Simulation summary

At the HSE06+SOC level, holes in ZrTe₃ (P2₁/m) shows a thermoelectric power (TEP) at 300 K with doping of 1e+18 per cubic centimetre of -22 μV/K, a thermoelectric power (TEP) at 300 K with doping of 1e+19 per cubic centimetre of -22 μV/K, a thermoelectric power (TEP) at 300 K with doping of 1e+20 per cubic centimetre of -24 μV/K and a thermoelectric power (TEP) at 300 K with doping of 1e+21 per cubic centimetre of -39 μV/K.
At the r2SCAN+SOC level, electrons in tetragonal SiS₂ shows a thermoelectric power (TEP) at 300 K with doping of 1e+18 per cubic centimetre of -419 μV/K, a thermoelectric power (TEP) at 300 K with doping of 1e+19 per cubic centimetre of -230 μV/K, a thermoelectric power (TEP) at 300 K with doping of 1e+20 per cubic centimetre of -112 μV/K and a thermoelectric power (TEP) at 300 K with doping of 1e+21 per cubic centimetre of -49 μV/K.
At the r2SCAN+SOC level, holes in Sr₃Al₃NbSi₂O₁₄ (P321) shows a thermoelectric power (TEP) at 300 K with doping of 1e+18 per cubic centimetre of 752 μV/K, a thermoelectric power (TEP) at 300 K with doping of 1e+19 per cubic centimetre of 553 μV/K, a thermoelectric power (TEP) at 300 K with doping of 1e+20 per cubic centimetre of 354 μV/K and a thermoelectric power (TEP) at 300 K with doping of 1e+21 per cubic centimetre of 151 μV/K.
At the r2SCAN+SOC level, electrons in Sn₃SeS₂ (P3̄m1) (remark: The undoped crystal's own electrons and holes change the coefficient by 10 μV/K or more up to 10¹⁸ per cm³ at 300 K, up to 10¹⁹ at 600 K and up to 10²⁰ at 900 K, and the second set's often at heavier doping and lower temperature too. Those values hang on the gap, and on giving electrons and holes the same relaxation time. r2SCAN usually makes a gap too narrow. HSE06 gives these bands a gap of 0.17 eV) shows a thermoelectric power (TEP) at 300 K with doping of 1e+18 per cubic centimetre of -191 μV/K, a thermoelectric power (TEP) at 300 K with doping of 1e+19 per cubic centimetre of -265 μV/K, a thermoelectric power (TEP) at 300 K with doping of 1e+20 per cubic centimetre of -97 μV/K and a thermoelectric power (TEP) at 300 K with doping of 1e+21 per cubic centimetre of -26 μV/K.
According to HSE06+SOC, electrons in orthorhombic Ca₃AsN has a thermoelectric power (TEP) at 300 K with doping of 1e+18 per cubic centimetre of -436 μV/K, a thermoelectric power (TEP) at 300 K with doping of 1e+19 per cubic centimetre of -248 μV/K, a thermoelectric power (TEP) at 300 K with doping of 1e+20 per cubic centimetre of -97 μV/K and a thermoelectric power (TEP) at 300 K with doping of 1e+21 per cubic centimetre of -23 μV/K.
At the HSE06+SOC level, electrons in spinel Y₂ZnS₄ shows a thermoelectric power (TEP) at 300 K with doping of 1e+18 per cubic centimetre of -327 μV/K, a thermoelectric power (TEP) at 300 K with doping of 1e+19 per cubic centimetre of -147 μV/K and a thermoelectric power (TEP) at 300 K with doping of 1e+20 per cubic centimetre of -41 μV/K.
At the HSE06+SOC level, electrons in Ca₅P₈ (C2/m) shows a thermoelectric power (TEP) at 300 K with doping of 1e+18 per cubic centimetre of -533 μV/K, a thermoelectric power (TEP) at 300 K with doping of 1e+19 per cubic centimetre of -338 μV/K, a thermoelectric power (TEP) at 300 K with doping of 1e+20 per cubic centimetre of -164 μV/K and a thermoelectric power (TEP) at 300 K with doping of 1e+21 per cubic centimetre of -36 μV/K.
At the r2SCAN+SOC level, holes in Nd₂O₂Se (P3̄m1) shows a thermoelectric power (TEP) at 300 K with doping of 1e+18 per cubic centimetre of 488 μV/K, a thermoelectric power (TEP) at 300 K with doping of 1e+19 per cubic centimetre of 294 μV/K, a thermoelectric power (TEP) at 300 K with doping of 1e+20 per cubic centimetre of 128 μV/K and a thermoelectric power (TEP) at 300 K with doping of 1e+21 per cubic centimetre of 38 μV/K.